Relaxed structures from a DFT study of a Ge vacancy near the interface of GeO2 on Ge(001)

They can include metastable forms and reference structures, such as a clean host or a free molecule. Learned potentials proposed many of the starting structures, and made any amorphous part.

A periodic cell (Ge123H6O63), relaxed in r2SCAN:
192
Lattice="11.3532 0 0 0 11.3532 0 0.4811 -0.3806 28.5721" pbc="T T T"
O 4.991 4.844 0.134
H 4.334 9.291 0.089
O 5.775 0.59 0.585
O 3.154 2.832 0.842
O 8.559 8.23 0.81
H 11.132 5.429 1.033
Ge 7.196 1.371 1.334
Ge 2.011 7.435 1.314
Ge 9.744 9.474 1.333
Ge 1.96 1.653 1.453
Ge 4.269 4.035 1.537
Ge 3.847 9.17 1.516
Ge 10.17 4.364 1.558
Ge 7.436 7.114 1.685
Ge 0.173 8.4 2.689
Ge 3.035 11.181 2.732
Ge 8.585 11.188 2.676
Ge 0.171 2.751 2.779
Ge 2.932 5.634 2.782
Ge 5.901 2.791 2.859
Ge 5.718 8.354 2.889
Ge 8.729 5.6 3.054
Ge 10.059 1.259 4.113
Ge 4.47 1.262 4.189
Ge 1.536 4.196 4.226
Ge 1.509 9.879 4.179
Ge 7.171 9.859 4.203
Ge 7.246 4.171 4.346
Ge 4.388 6.906 4.314
Ge 10.188 7.052 4.307
Ge 3.003 2.724 5.58
Ge 8.702 2.693 5.626
Ge 2.941 8.413 5.615
Ge 8.639 8.454 5.629
Ge 0.1 11.253 5.626
Ge 0.189 5.593 5.715
Ge 5.832 11.252 5.688
Ge 5.808 5.547 5.761
Ge 1.552 1.328 7.02
Ge 4.382 9.81 7.049
Ge 7.272 1.31 7.071
Ge 4.375 4.114 7.109
Ge 10.09 4.149 7.056
Ge 1.59 7.003 7.122
Ge 7.238 7.025 7.105
Ge 10.06 9.833 7.079
Ge 2.963 11.23 8.442
Ge 8.661 -0.108 8.506
Ge 5.837 2.715 8.482
Ge 0.171 2.763 8.478
Ge 8.706 5.599 8.482
Ge 5.748 8.404 8.545
Ge 11.488 8.405 8.517
Ge 2.974 5.558 8.556
Ge 4.393 1.281 9.849
Ge 7.244 4.196 9.842
Ge 10.095 1.341 9.866
Ge 1.591 9.797 9.918
Ge 7.23 9.817 9.904
Ge 1.52 4.185 9.992
Ge 10.16 6.939 9.988
Ge 4.29 7.011 10.046
Ge 11.532 -0.088 11.248
Ge 8.682 2.796 11.249
Ge 5.771 -0.127 11.296
Ge 3.009 2.702 11.287
Ge 5.831 5.572 11.302
Ge 8.67 8.391 11.306
Ge 0.354 5.719 11.608
Ge 2.747 8.358 11.637
Ge 7.205 1.382 12.556
Ge 10.17 9.81 12.632
Ge 1.632 1.242 12.711
Ge 4.421 4.14 12.689
Ge 10.128 4.165 12.671
Ge 7.231 6.979 12.725
Ge 4.371 9.832 12.758
Ge 0.519 8.318 13.799
Ge 8.643 -0.046 13.914
Ge 2.84 5.643 13.893
Ge 11.554 2.678 14.039
Ge 8.714 5.595 14.097
Ge 5.763 8.366 14.143
Ge 5.869 2.746 14.168
Ge 3.034 -0.105 14.269
Ge 10.361 6.968 15.296
Ge 7.326 9.825 15.302
Ge 10.089 1.261 15.359
Ge 1.644 4.123 15.385
Ge 7.304 4.195 15.541
Ge 4.185 6.978 15.512
Ge 4.554 1.261 15.639
Ge 1.615 9.715 15.627
Ge 9.274 8.894 16.416
Ge 10.947 10.743 16.633
Ge 8.991 2.915 16.785
Ge 11.393 5.29 16.779
Ge 5.611 5.448 16.827
Ge 3.338 3.036 16.886
Ge 6.066 11.123 16.9
O 10.11 4.175 17.288
Ge 2.978 8.363 17.267
O 4.521 4.215 17.498
H 6.956 0.614 17.811
O 8.556 8.504 18.001
H 0.647 5.729 18.09
O 6.224 6.511 18.111
O 10.943 0.114 18.267
O 8.523 2.188 18.336
O 2.47 2.515 18.341
Ge 4.722 9.717 18.368
O 2.173 7.416 18.621
O 3.951 11.075 19.213
O 10.766 7.378 19.432
O 6.769 3.953 19.531
Ge 9.258 8.276 19.578
O 5.571 8.792 19.636
Ge 6.346 7.225 19.71
O 1.132 9.691 19.735
Ge 8.264 3.055 19.825
Ge 11.09 10.744 19.841
Ge 1.033 7.952 19.854
Ge 2.596 2.96 20.028
O 3.859 4.14 20.247
O 9.639 4.052 20.197
O 9.671 9.816 20.322
O 7.974 7.409 20.369
O 1.128 3.778 20.463
Ge 5.51 4.418 20.684
Ge 3.966 0.223 20.875
O 11.447 0.699 20.905
O 5.615 6.149 20.896
O 2.831 1.538 21.012
O 8.032 1.93 21.138
O 5.586 0.729 21.291
Ge 10.969 3.896 21.318
O 1.333 7.533 21.526
O 3.52 10.215 21.861
Ge 6.563 1.927 22.093
O 5.881 3.544 22.156
O 10.921 5.396 22.166
Ge 11.224 1.053 22.601
O 10.678 2.706 22.555
O 5.707 8.411 22.588
Ge 0.466 6.713 22.825
O 10.058 -0.066 23.207
Ge 4.434 9.5 23.161
O 1.278 0.943 23.639
O 3.37 2.818 23.58
O 10.484 7.562 23.637
O 6.978 1.532 23.724
O 7.731 6.446 23.724
Ge 6.139 7.197 23.804
O 1.729 6.244 23.948
H 3.881 3.531 23.982
O 4.698 6.16 24
O 3.236 8.638 24.097
O 5.032 10.839 24.116
Ge 6.563 0.107 24.639
Ge 2.071 2.2 24.566
Ge 9.265 6.741 24.631
Ge 3.21 6.959 24.584
O 7.929 10.366 24.625
Ge 9.538 -0.278 24.873
O 0.947 3.498 24.869
O 10.047 5.256 25.138
O 6.05 8.264 25.203
O 10.484 9.794 25.568
H 9.538 1.001 25.684
O 2.779 1.481 25.993
Ge 11.247 4.303 25.991
O 8.756 7.65 26.055
O 6.412 0.682 26.286
O 3.106 6.767 26.321
O 1.705 10.151 26.515
Ge 7.112 8.03 26.56
O 10.38 3.015 26.821
O 11.782 7.712 26.926
Ge 11.513 9.435 26.906
Ge 2.649 0.138 27.086
O 0.907 5.09 27.193
O 6.404 6.618 27.299
Ge 1.737 6.637 27.441
O 6.921 9.472 27.532
O 4.198 10.77 27.467
Ge 5.937 10.948 27.56
O 8.105 4.35 27.676
Ge 9.35 3.232 28.236
O 10.792 9.913 28.433
O 1.779 0.661 28.51
O 8.603 1.655 28.544
Ge 6.942 5.418 28.463

A periodic cell (Ge123H6O63, charge +1, net moment 1 μB), relaxed in r2SCAN:
192
Lattice="11.3532 0 0 0 11.3532 0 0.4811 -0.3806 28.5721" pbc="T T T"
O 4.992 4.85 0.134
H 4.339 9.288 0.08
O 5.781 0.587 0.586
O 3.157 2.836 0.849
O 8.56 8.235 0.815
H 11.14 5.436 1.034
Ge 7.198 1.374 1.323
Ge 2.01 7.434 1.3
Ge 9.745 9.479 1.325
Ge 1.96 1.654 1.444
Ge 4.273 4.04 1.532
Ge 10.172 4.369 1.542
Ge 3.848 9.167 1.504
Ge 7.436 7.112 1.674
Ge 0.177 8.399 2.691
Ge 3.039 11.179 2.727
Ge 8.59 11.196 2.681
Ge 0.169 2.757 2.774
Ge 2.933 5.644 2.785
Ge 5.905 2.79 2.863
Ge 5.72 8.359 2.884
Ge 8.731 5.598 3.047
Ge 10.066 1.264 4.11
Ge 4.472 1.26 4.179
Ge 1.539 4.198 4.214
Ge 1.513 9.88 4.173
Ge 7.174 9.86 4.195
Ge 7.25 4.175 4.343
Ge 4.397 6.909 4.311
Ge 10.184 7.054 4.299
Ge 3.005 2.729 5.581
Ge 8.707 2.697 5.631
Ge 2.946 8.417 5.617
Ge 8.636 8.454 5.636
Ge 0.104 11.253 5.628
Ge 0.193 5.599 5.714
Ge 5.834 11.251 5.692
Ge 5.815 5.551 5.765
Ge 1.557 1.327 7.01
Ge 4.385 9.812 7.049
Ge 7.276 1.31 7.069
Ge 4.383 4.117 7.104
Ge 10.101 4.153 7.053
Ge 1.595 7.005 7.117
Ge 7.241 7.025 7.119
Ge 10.062 9.833 7.077
Ge 2.969 11.238 8.447
Ge 8.663 -0.107 8.511
Ge 5.842 2.717 8.485
Ge 0.174 2.759 8.479
Ge 8.718 5.6 8.497
Ge 11.489 8.405 8.517
Ge 2.983 5.561 8.553
Ge 5.746 8.407 8.562
Ge 7.245 4.201 9.847
Ge 4.405 1.277 9.851
Ge 10.095 1.347 9.869
Ge 1.575 9.82 9.903
Ge 7.242 9.813 9.914
Ge 1.554 4.155 9.968
Ge 10.191 6.932 10.006
Ge 4.271 7.019 10.063
Ge 5.779 -0.131 11.304
Ge 11.528 -0.074 11.254
Ge 3.026 2.69 11.296
Ge 8.682 2.801 11.255
Ge 5.828 5.577 11.312
Ge 8.689 8.389 11.319
Ge 0.395 5.659 11.588
Ge 2.72 8.41 11.626
Ge 7.207 1.385 12.57
Ge 10.18 9.821 12.648
Ge 1.64 1.24 12.716
Ge 4.423 4.138 12.7
Ge 10.137 4.161 12.683
Ge 7.238 6.981 12.725
Ge 4.37 9.836 12.774
Ge 0.561 8.379 13.82
Ge 8.639 -0.049 13.925
Ge 2.814 5.596 13.908
Ge 11.553 2.663 14.052
Ge 8.733 5.607 14.104
Ge 5.878 2.754 14.177
Ge 5.76 8.357 14.152
Ge 3.043 -0.092 14.289
Ge 10.406 6.977 15.277
Ge 7.33 9.815 15.313
Ge 10.077 1.264 15.371
Ge 1.64 4.087 15.411
Ge 7.309 4.211 15.545
Ge 4.163 6.973 15.504
Ge 4.578 1.261 15.65
Ge 1.63 9.746 15.67
Ge 9.293 8.89 16.413
Ge 10.943 10.756 16.654
Ge 8.99 2.931 16.796
Ge 11.405 5.292 16.786
Ge 5.601 5.45 16.829
Ge 3.348 3.017 16.903
Ge 6.079 11.114 16.915
O 10.093 4.209 17.283
Ge 2.986 8.358 17.287
O 4.524 4.209 17.5
H 6.978 0.607 17.817
O 8.585 8.443 17.982
H 0.661 5.735 18.093
O 6.165 6.548 18.101
O 10.92 0.128 18.282
O 8.514 2.208 18.34
O 2.477 2.498 18.349
Ge 4.731 9.718 18.387
O 2.181 7.406 18.628
O 3.949 11.077 19.216
O 10.776 7.344 19.449
O 6.774 3.985 19.537
Ge 9.267 8.241 19.574
Ge 6.338 7.224 19.716
O 5.589 8.806 19.652
O 1.119 9.679 19.696
Ge 8.262 3.076 19.834
Ge 11.079 10.731 19.846
Ge 1.036 7.942 19.861
Ge 2.595 2.955 20.037
O 3.86 4.134 20.24
O 9.647 4.061 20.195
O 9.663 9.79 20.307
O 1.125 3.778 20.45
O 7.975 7.379 20.355
Ge 5.505 4.423 20.691
Ge 3.964 0.225 20.882
O 11.452 0.673 20.916
O 5.595 6.156 20.898
O 2.823 1.534 21.021
O 8.028 1.942 21.137
O 5.585 0.736 21.287
Ge 10.974 3.899 21.32
O 1.337 7.548 21.538
O 3.52 10.211 21.86
Ge 6.561 1.931 22.095
O 5.878 3.548 22.16
O 10.934 5.394 22.175
O 10.684 2.703 22.549
Ge 11.218 1.046 22.605
O 5.707 8.411 22.588
Ge 0.469 6.718 22.831
O 10.04 -0.062 23.208
Ge 4.434 9.501 23.162
O 3.372 2.802 23.575
O 10.485 7.565 23.64
O 1.266 0.934 23.651
O 6.982 1.531 23.723
O 7.73 6.448 23.727
Ge 6.138 7.198 23.805
H 3.878 3.521 23.974
O 1.728 6.25 23.961
O 4.698 6.161 24.006
O 3.237 8.642 24.102
O 5.029 10.843 24.115
Ge 6.561 0.109 24.638
Ge 2.07 2.194 24.562
Ge 9.265 6.743 24.63
Ge 3.213 6.963 24.586
O 7.924 10.364 24.64
Ge 9.532 -0.276 24.876
O 0.958 3.504 24.864
O 10.044 5.259 25.144
O 6.046 8.269 25.202
O 10.492 9.8 25.564
H 9.535 1.001 25.691
O 2.774 1.477 25.994
Ge 11.251 4.303 25.981
O 8.757 7.653 26.056
O 6.405 0.688 26.286
O 3.105 6.778 26.327
O 1.717 10.13 26.533
Ge 7.113 8.038 26.553
O 10.387 3.013 26.812
O 11.766 7.71 26.947
Ge 11.511 9.435 26.904
Ge 2.649 0.134 27.082
O 0.906 5.086 27.194
O 6.402 6.626 27.297
Ge 1.729 6.634 27.43
O 6.919 9.473 27.537
O 4.197 10.778 27.49
Ge 5.938 10.95 27.556
O 8.103 4.349 27.667
Ge 9.353 3.234 28.22
Ge 6.943 5.421 28.448
O 10.788 9.92 28.431
O 1.776 0.663 28.508
O 8.609 1.659 28.542

A periodic cell (Ge123H6O63, charge +2), relaxed in r2SCAN:
192
Lattice="11.3532 0 0 0 11.3532 0 0.4811 -0.3806 28.5721" pbc="T T T"
O 4.998 4.844 0.129
H 4.348 9.283 0.067
O 5.784 0.577 0.582
O 8.563 8.238 0.816
O 3.159 2.837 0.854
H 11.143 5.44 1.03
Ge 7.196 1.374 1.304
Ge 2.008 7.431 1.279
Ge 9.747 9.482 1.312
Ge 1.958 1.652 1.431
Ge 4.277 4.041 1.524
Ge 10.17 4.371 1.523
Ge 3.849 9.163 1.488
Ge 7.436 7.108 1.658
Ge 0.183 8.394 2.691
Ge 3.042 11.174 2.718
Ge 8.594 11.203 2.682
Ge 0.165 2.761 2.765
Ge 2.933 5.653 2.785
Ge 5.907 2.784 2.866
Ge 5.722 8.362 2.876
Ge 8.732 5.593 3.038
Ge 10.072 1.268 4.104
Ge 4.472 1.253 4.167
Ge 1.54 4.198 4.199
Ge 1.516 9.88 4.164
Ge 7.178 9.859 4.182
Ge 7.253 4.175 4.336
Ge 4.404 6.911 4.305
Ge 10.18 7.052 4.286
Ge 3.007 2.729 5.581
Ge 8.71 2.699 5.635
Ge 2.948 8.418 5.619
Ge 8.636 8.453 5.638
Ge 0.106 11.253 5.629
Ge 0.197 5.601 5.713
Ge 5.835 11.247 5.694
Ge 5.818 5.552 5.764
Ge 1.561 1.325 7.003
Ge 10.11 4.153 7.047
Ge 4.386 9.811 7.046
Ge 7.279 1.308 7.063
Ge 4.386 4.117 7.098
Ge 1.598 7.007 7.111
Ge 7.242 7.024 7.121
Ge 10.064 9.831 7.072
Ge 2.97 -0.113 8.452
Ge 8.665 -0.109 8.513
Ge 5.843 2.717 8.487
Ge 0.177 2.756 8.485
Ge 8.723 5.599 8.503
Ge 11.488 8.404 8.519
Ge 2.989 5.563 8.553
Ge 5.747 8.409 8.571
Ge 7.246 4.2 9.847
Ge 4.41 1.275 9.851
Ge 10.095 1.347 9.869
Ge 1.569 9.827 9.896
Ge 7.245 9.812 9.918
Ge 1.573 4.142 9.956
Ge 10.205 6.922 10.015
Ge 4.262 7.028 10.07
Ge 5.781 -0.131 11.309
Ge 11.527 -0.07 11.261
Ge 3.032 2.685 11.304
Ge 8.681 2.8 11.259
Ge 5.828 5.579 11.316
Ge 8.697 8.387 11.325
Ge 0.414 5.632 11.584
Ge 2.705 8.43 11.627
Ge 7.208 1.385 12.581
Ge 1.644 1.238 12.719
Ge 4.429 4.135 12.706
Ge 10.14 4.159 12.685
Ge 7.241 6.982 12.723
Ge 10.185 9.822 12.658
Ge 4.369 9.839 12.778
Ge 0.575 8.399 13.834
Ge 8.639 -0.052 13.931
Ge 2.825 5.564 13.942
Ge 11.55 2.655 14.062
Ge 8.74 5.61 14.114
Ge 5.882 2.755 14.187
Ge 5.76 8.357 14.159
Ge 3.046 -0.087 14.303
Ge 10.421 6.978 15.276
Ge 7.332 9.813 15.322
Ge 10.071 1.263 15.378
Ge 1.633 4.069 15.43
Ge 4.16 6.981 15.512
Ge 7.311 4.215 15.55
Ge 4.589 1.258 15.66
Ge 1.636 9.758 15.689
Ge 9.299 8.891 16.421
Ge 10.943 10.761 16.669
Ge 8.989 2.933 16.808
Ge 11.408 5.294 16.801
Ge 5.602 5.449 16.841
Ge 3.354 3.008 16.921
Ge 6.086 11.112 16.928
O 10.084 4.222 17.282
Ge 2.987 8.364 17.305
O 4.527 4.207 17.503
H 6.991 0.605 17.822
O 8.593 8.417 17.978
H 0.663 5.735 18.108
O 6.153 6.559 18.102
O 10.919 0.137 18.289
O 8.506 2.213 18.345
O 2.477 2.493 18.358
Ge 4.735 9.723 18.403
O 2.178 7.407 18.631
O 3.95 11.084 19.22
O 6.772 3.994 19.541
O 10.779 7.339 19.455
Ge 9.269 8.232 19.577
Ge 6.335 7.224 19.726
O 5.595 8.81 19.661
O 1.113 9.68 19.69
Ge 8.258 3.082 19.843
Ge 1.035 7.944 19.871
Ge 11.075 10.732 19.853
Ge 2.591 2.956 20.049
O 3.859 4.132 20.238
O 9.648 4.061 20.193
O 9.656 9.788 20.297
O 1.12 3.784 20.446
O 7.975 7.372 20.356
Ge 5.502 4.425 20.698
Ge 3.96 0.229 20.889
O 11.445 0.676 20.918
O 5.587 6.158 20.902
O 2.812 1.531 21.026
O 8.025 1.945 21.142
O 5.579 0.744 21.289
Ge 10.972 3.902 21.323
O 1.34 7.554 21.546
O 3.516 10.209 21.857
Ge 6.557 1.935 22.1
O 5.876 3.553 22.167
O 10.93 5.403 22.169
Ge 11.214 1.049 22.609
O 10.685 2.708 22.553
O 5.701 8.411 22.581
Ge 0.465 6.721 22.834
O 10.036 -0.062 23.208
Ge 4.429 9.499 23.16
O 3.377 2.797 23.563
O 10.479 7.569 23.64
O 1.262 0.933 23.654
O 6.979 1.533 23.727
O 7.724 6.447 23.72
Ge 6.133 7.195 23.794
H 3.891 3.511 23.962
O 4.693 6.157 23.999
O 1.718 6.252 23.969
O 3.233 8.641 24.101
O 5.021 10.842 24.115
Ge 6.554 0.109 24.635
Ge 2.076 2.194 24.553
Ge 9.258 6.742 24.622
Ge 3.211 6.962 24.579
O 7.916 10.362 24.641
Ge 9.523 -0.276 24.873
O 0.97 3.51 24.858
O 10.043 5.257 25.134
O 6.038 8.267 25.193
O 10.475 9.794 25.566
H 9.53 0.998 25.691
O 2.781 1.483 25.989
Ge 11.252 4.303 25.964
O 8.748 7.64 26.057
O 6.397 0.687 26.284
O 3.104 6.779 26.324
Ge 7.105 8.037 26.54
O 1.711 10.136 26.52
O 10.39 3.01 26.798
Ge 11.509 9.44 26.894
O 11.759 7.715 26.959
Ge 2.649 0.136 27.069
O 0.895 5.086 27.191
O 6.387 6.632 27.295
Ge 1.722 6.631 27.41
O 6.91 9.467 27.534
O 4.19 10.779 27.503
Ge 5.931 10.945 27.548
O 8.104 4.352 27.65
Ge 9.352 3.236 28.197
Ge 6.943 5.423 28.428
O 10.796 9.927 28.431
O 1.776 0.665 28.499
O 8.605 1.663 28.531

A periodic cell (Ge123H6O63, charge -1, net moment 1 μB), relaxed in r2SCAN:
192
Lattice="11.3532 0 0 0 11.3532 0 0.4811 -0.3806 28.5721" pbc="T T T"
O 5.003 4.83 0.127
H 4.348 9.291 0.083
O 5.781 0.583 0.581
O 3.161 2.824 0.835
O 8.567 8.226 0.802
H 11.139 5.422 1.025
Ge 7.205 1.368 1.329
Ge 2.025 7.434 1.308
Ge 9.753 9.468 1.333
Ge 1.971 1.647 1.463
Ge 4.277 4.027 1.535
Ge 3.861 9.169 1.51
Ge 10.18 4.357 1.557
Ge 7.447 7.112 1.688
Ge 0.186 8.394 2.682
Ge 3.049 11.174 2.735
Ge 8.595 11.185 2.671
Ge 0.18 2.746 2.782
Ge 2.94 5.629 2.775
Ge 5.911 2.785 2.855
Ge 5.727 8.352 2.887
Ge 8.741 5.594 3.053
Ge 10.068 1.255 4.113
Ge 4.484 1.254 4.187
Ge 1.548 4.193 4.225
Ge 1.519 9.871 4.178
Ge 7.182 9.855 4.2
Ge 7.257 4.165 4.343
Ge 4.393 6.901 4.31
Ge 10.21 7.045 4.3
Ge 3.014 2.715 5.572
Ge 8.711 2.688 5.627
Ge 2.951 8.408 5.617
Ge 8.661 8.45 5.612
Ge 0.109 11.248 5.623
Ge 0.202 5.586 5.718
Ge 5.844 11.246 5.689
Ge 5.817 5.541 5.752
Ge 1.562 1.321 7.013
Ge 4.394 9.809 7.049
Ge 7.282 1.304 7.076
Ge 4.386 4.104 7.099
Ge 10.102 4.139 7.059
Ge 1.601 6.998 7.126
Ge 7.262 7.021 7.076
Ge 10.066 9.832 7.074
Ge 2.96 11.222 8.444
Ge 8.672 -0.11 8.514
Ge 5.844 2.708 8.485
Ge 0.188 2.751 8.479
Ge 3 5.548 8.545
Ge 8.709 5.597 8.47
Ge 5.788 8.395 8.511
Ge 11.489 8.406 8.511
Ge 7.262 4.182 9.844
Ge 4.393 1.278 9.853
Ge 10.114 1.328 9.882
Ge 1.612 9.772 9.92
Ge 7.233 9.818 9.908
Ge 1.519 4.19 9.979
Ge 10.159 6.929 9.973
Ge 4.34 7.022 9.994
Ge 0.193 -0.122 11.265
Ge 5.754 -0.144 11.309
Ge 3.004 2.711 11.286
Ge 8.706 2.803 11.264
Ge 5.838 5.571 11.286
Ge 8.681 8.387 11.306
Ge 0.421 5.793 11.58
Ge 2.716 8.211 11.579
Ge 7.197 1.387 12.544
Ge 10.167 4.211 12.648
Ge 1.627 1.246 12.715
Ge 4.392 4.178 12.691
Ge 7.232 6.977 12.723
Ge 4.314 9.774 12.708
Ge 10.187 9.776 12.672
Ge 8.637 -0.041 13.903
Ge 2.814 5.701 13.921
Ge 0.469 8.275 13.934
Ge 11.554 2.699 14.038
Ge 8.716 5.595 14.101
Ge 5.751 8.373 14.125
Ge 5.848 2.752 14.153
Ge 3.014 -0.135 14.25
Ge 7.308 9.838 15.289
Ge 10.082 1.264 15.351
Ge 1.629 4.149 15.403
Ge 10.281 6.971 15.408
Ge 7.287 4.194 15.529
Ge 4.199 6.995 15.533
Ge 4.524 1.26 15.615
Ge 1.578 9.74 15.67
Ge 9.22 8.922 16.475
Ge 10.915 10.759 16.671
Ge 8.964 2.903 16.774
Ge 11.362 5.276 16.826
Ge 5.613 5.457 16.834
Ge 6.041 -0.219 16.88
Ge 3.328 3.049 16.878
O 10.103 4.125 17.321
Ge 2.967 8.384 17.263
O 4.524 4.215 17.503
H 6.93 0.622 17.796
O 6.278 6.48 18.137
O 8.478 8.685 18.09
H 0.621 5.671 18.15
O 10.844 0.135 18.313
O 8.487 2.173 18.329
O 2.482 2.514 18.352
Ge 4.715 9.722 18.361
O 2.149 7.426 18.61
O 3.955 11.084 19.222
O 10.725 7.435 19.383
O 6.758 3.941 19.544
Ge 9.228 8.338 19.62
O 5.55 8.786 19.638
Ge 6.349 7.232 19.717
O 1.119 9.719 19.711
Ge 8.255 3.041 19.816
Ge 1 7.979 19.819
Ge 11.075 10.765 19.873
Ge 2.603 2.971 20.03
O 9.634 4.033 20.194
O 3.851 4.167 20.265
O 7.968 7.43 20.403
O 9.696 9.822 20.442
O 1.13 3.778 20.478
Ge 5.508 4.426 20.692
Ge 3.969 0.23 20.879
O 11.478 0.711 20.936
O 5.627 6.154 20.914
O 2.856 1.561 21.03
O 8.033 1.928 21.145
O 5.592 0.711 21.32
Ge 10.963 3.896 21.315
O 1.288 7.562 21.498
O 3.507 10.231 21.874
Ge 6.563 1.929 22.096
O 10.902 5.409 22.142
O 5.875 3.543 22.163
Ge 11.233 1.072 22.624
O 10.684 2.724 22.573
O 5.702 8.425 22.587
Ge 0.446 6.727 22.798
O 10.059 -0.04 23.228
Ge 4.426 9.51 23.165
O 3.389 2.823 23.601
O 10.468 7.568 23.626
O 1.283 0.96 23.667
O 6.976 1.539 23.732
O 7.72 6.441 23.714
Ge 6.129 7.196 23.789
O 1.718 6.254 23.91
H 3.897 3.545 23.992
O 4.685 6.16 23.974
O 3.23 8.64 24.096
O 5.025 10.838 24.134
Ge 6.559 0.112 24.642
Ge 2.083 2.218 24.584
Ge 9.255 6.739 24.618
Ge 3.198 6.956 24.562
O 7.923 10.368 24.618
Ge 9.528 -0.274 24.885
O 0.966 3.525 24.874
O 10.043 5.255 25.12
O 6.041 8.248 25.199
O 10.473 9.793 25.57
H 9.515 0.996 25.71
O 2.784 1.506 26.018
Ge 11.242 4.312 25.988
O 8.748 7.643 26.044
O 6.415 0.685 26.29
O 3.099 6.74 26.295
O 1.696 10.18 26.491
Ge 7.105 8.02 26.554
O 10.38 3.016 26.808
O 11.802 7.723 26.899
Ge 11.518 9.442 26.9
Ge 2.652 0.146 27.091
O 0.886 5.103 27.196
O 6.404 6.612 27.303
Ge 1.742 6.64 27.437
O 6.926 9.472 27.514
O 4.2 10.764 27.451
Ge 5.938 10.944 27.559
O 8.118 4.356 27.671
Ge 9.357 3.23 28.234
O 10.802 9.909 28.43
O 1.784 0.648 28.521
O 8.601 1.655 28.529
Ge 6.95 5.413 28.469
